Simulation summary

| crystal | symmetry | system | theory | remark | diffusion activation energy Q in the c direction at 300 °C for net transport of entire formula units (not tracer diffusion) [eV] | log10[Df.u. (cm² s⁻¹)] for net mass transport, not tracer diffusion, at 100 °C, ∥ c | log10[Df.u. (cm² s⁻¹)] for net mass transport, not tracer diffusion, at 300 °C, ∥ c | log10[Df.u. (cm² s⁻¹)] for net mass transport, not tracer diffusion, at 400 °C, ∥ c |
|---|---|---|---|---|---|---|---|---|
| Al3Y | P63/mmc | 0.2 at.% excess Y | RPBE + transition-state theory with r2SCAN vibrations | the same calculation in r2SCAN missed its lab check on diffusion in compounds; a lower path may exist | 1.57 | -24.0 | -16.5 | -14.4 |